Simulation summary

| Formula | Space group | System | experiment | Method | Remark | Surface energy per unit area [J/m2] |
|---|---|---|---|---|---|---|
| Cu1 Mg1 P1 | #216 | (1 1 0) facet, 10.2 Å thin film | - | N12-SX | doubtful: it includes the strain energy of another functional's geometry | 0.8 |
| beta2-Na2ThF6 | - | (10-10) facet, 20.7 Å thin film | - | HISS | doubtful: it includes the strain energy of another functional's geometry | 0.3 |
| TaSn2 | P6422 | (0001) surface, 7.4 Å film | - | HSE | doubtful: it includes the strain energy of another functional's geometry | 1.5 |
| C4 Cr2 Nb1 Ta1 | #166 | (11-20) facet, 6.1 Å thin film | - | HISS | doubtful: it includes the strain energy of another functional's geometry | 3.6 |
| Mg2 Ni1 Si1 | #194 | (10-10) facet, 3.5 Å thin film | - | GGA-PBEsol | - | 1.3 |
| Ir1 Ni5 Zn4 | #123 | (1 1 0) facet, 5.6 Å thin film | - | GGA-PBEsol | - | 2.1 |
| Co1 Si1 Zr1 | #62 | (0 0 1) facet, 10.6 Å thin film | - | PET-OMat-S (machine-learned potential) | - | 2.3 |
| LaZrPd2 | P4/mmm | (110) surface, 7.1 Å film | - | AM05 | doubtful: it includes the strain energy of another functional's geometry | 1.2 |
| La3Zn2 | I4/mmm | (001) surface, 9.5 Å film | - | GGA-PBEsol | - | 0.8 |
| Ti2Ta2C3 | C2/m | (001) surface, 10.4 Å film | - | HSE | doubtful: it includes the strain energy of another functional's geometry | 2.4 |
| Al2 Ga1 P3 | #36 | (0 1 0) facet, 10.0 Å thin film | - | GGA-PBEsol | - | 0.9 |
| Cs1 K1 Sn1 Zn1 | #40 | (0 1 0) facet, 12.3 Å thin film | - | DFT-LDA | doubtful: it includes the strain energy of another functional's geometry | 0.4 |
| Sc3CoAl3Sn2 | P-62m | (10-10) surface, 18.0 Å film | - | HSE | doubtful: it includes the strain energy of another functional's geometry | 1.1 |
| Ag2 Cr2 Se6 Ti1 | #162 | (10-11) facet, 8.3 Å thin film | - | r²SCAN | doubtful: it includes the strain energy of another functional's geometry | 0.6 |
| BaCuGe3 | I4mm | (100) surface, 6.8 Å film | - | PBEsol+SOC | doubtful: it includes the strain energy of another functional's geometry | 0.8 |
| A15 chromium | - | (1 1 1) facet, 5.5 Å thin film | Cr (Im-3m): mean surface energy = 2.3 J/m² (solid-vapor, at the melting point) | HSE | doubtful: it includes the strain energy of another functional's geometry | 3.7 |
| Al4 Cu1 Ni1 Ru2 | #107 | (1 0 0) facet, 8.0 Å thin film | - | r²SCAN | - | 2.1 |
| Tl2ReCl2Br4 | C2/m | (001) surface, 5.9 Å film | - | GGA-PBEsol | not the ground state | 0.0 |
| TlCdBr3 | Pnma | (010) surface, 4.1 Å film | - | PET-OMAD-S (machine-learned potential) | - | 0.1 |
| Sn2 Sr1 Zn1 | #11 | (0 1 0) facet, 9.0 Å thin film | - | r²SCAN | doubtful: the reference from which the result counts may be unsound | 0.6 |
| Nb1 Re1 S2 Te2 | #44 | (1 1 0) facet, 5.1 Å thin film | - | GGA-PBEsol | - | 0.6 |
| Ag1 Au1 Bi1 Se3 | #11 | (0 1 0) facet, 8.2 Å thin film | - | PET-OMAD-S (machine-learned potential) | - | 0.2 |
| Ba5Sr4Mg | P4/mmm | (101) surface, 17.2 Å film | - | r²SCAN+SOC | doubtful: it includes the strain energy of another functional's geometry | 0.4 |
| Ag1 Pt2 | #164 | (10-11) facet, 13.6 Å thin film | - | optB88-vdW | doubtful: it includes the strain energy of another functional's geometry | 1.7 |
| Al1 Ba1 Mg1 Pt2 | #119 | (1 0 0) facet, 8.6 Å thin film | - | GGA-PBEsol | - | 1.0 |
| Co2Pt5Ni3 | C2/m | (100) surface, 16.3 Å film | - | PET-OMat-S (machine-learned potential) | - | 2.3 |
| BaGaSbF | P4/nmm | (101) surface, 8.3 Å film | - | TM | doubtful: it includes the strain energy of another functional's geometry | 0.5 |
| Ba1 Ca1 Ga1 | #129 | (1 0 1) facet, 8.6 Å thin film | - | GGA-PBEsol | - | 0.5 |
| SrSeO3 | P21/m | (001) surface, 18.7 Å film | - | MACE-MPA-0 (machine-learned potential) | - | 0.3 |
| Cs1 Rb1 Se4 Y2 | #187 | (11-20) facet, 6.3 Å thin film | - | SevenNet-0 (machine-learned potential) | - | 0.5 |
| KBH4 | P42/nmc | (001) surface, 6.5 Å film | - | r²SCAN | - | 0.1 |
| Hf1 P1 V2 | #63 | (1 0 0) facet, 8.3 Å thin film | - | r²SCAN+SOC | doubtful: it includes the strain energy of another functional's geometry | 2.8 |